{"formula": "ThReI", "sg": "R-3m", "xc": "r²SCAN+rVV10", "perceptual lightness L*": 68, "CIELAB a*": -3, "CIELAB b* (+ yellow, − blue)": 7, "C*": 8}